Computed values

Crystal & Space group & Functional & Result \\
\hline
Cl₆Cs₂Pa & Fm-3m, cubic & r²SCAN+rVV10 & Bader partial charge averaged over Cs sites 0.88 e; Bader partial charge averaged over Pa sites 2.45 e; Bader partial charge averaged over Cl sites -0.70 e \\
MoNi₂Pt & Pnma, orthorhombic & DFT-r2SCAN & density of states at the Fermi energy 0.76 per eV per atom \\
Al₁₂MgSc₃ & P4/mmm, tetragonal & DFT-r2SCAN & free-carrier plasma frequency 5.28 eV; rms Fermi velocity ⟨v_F²⟩^(1/2) 7.45 ×10⁵ m/s; ρ·λ 14.3 ×10⁻¹⁶ Ω m²; lowest Drude plasma frequency 4.54 eV; largest principal plasma frequency 5.61 eV; resistivity × MFP along the best axis 12.9 ×10⁻¹⁶ Ω m² \\
AgMg₁₂Sc₃ & P4/mmm, tetragonal & DFT-r2SCAN & zz component of the Ag electric-field-gradient tensor in its principal axis system 0.16 ×10²¹ V/m²; ηQ(Ag) 0.00 \\
Nb5SnGe2 & I4/mcm & DFT-r2SCAN & per-atom electron population of the occupied Ge(4s) states 1.2; occupied Ge 4s band center relative to the Fermi level -9.89 eV; per-atom electron population of the occupied Ge(4p) states 2.8; occupied Ge 4p band center relative to the Fermi level -3.97 eV \\
ScTiCu4Ga2 & P4/mmm & DFT-r2SCAN & elastic stiffness C11 233 GPa; elastic stiffness C12 49.9 GPa; elastic stiffness C13 117 GPa; elastic stiffness C33 167 GPa; elastic stiffness C44 89.8 GPa; elastic stiffness C66 23.6 GPa \\
BBrN₂Sr₂ & R-3m, rhombohedral & DFT-r2SCAN & bulk modulus 49 GPa \\
C₁₆H₁₆Cl₂N₄O₆ & P-1, triclinic & r²SCAN+rVV10 & shortest H–O bond length 0.98 Å; shortest H–N bond length 1.05 Å; shortest C–H bond length 1.08 Å; shortest C–O bond length 1.22 Å; shortest C–N bond length 1.33 Å; shortest H–Cl bond length 1.99 Å \\
AlB₂Ta₅ & I4/mcm, tetragonal & DFT-r2SCAN & shear modulus 155 GPa; E-modulus 380 GPa; Poisson's ratio ν 0.22; D_calc 13.7 g cm⁻³; bulk modulus −V(∂P/∂V) 229 GPa; universal elastic anisotropy index 0.04 \\
AcO₂SbSe & Cmcm, orthorhombic & r²SCAN with spin–orbit coupling & valence-band spin splitting 0.00 meV; valence-band spin-splitting strength αv 0.00 eV Å; conduction-band spin splitting 0.00 meV; spin-splitting parameter α of the conduction band 0.00 eV Å \\
B₄O₁₂Sb₂Sr & C2/c, monoclinic & DFT-r2SCAN & valence-band separation Ev1 − Ev2 0.00 eV \\
C₁₇H₁₉ClN₂Ti & P-1, triclinic & r²SCAN+rVV10 & valence-band separation Ev1 − Ev2 0.17 eV \\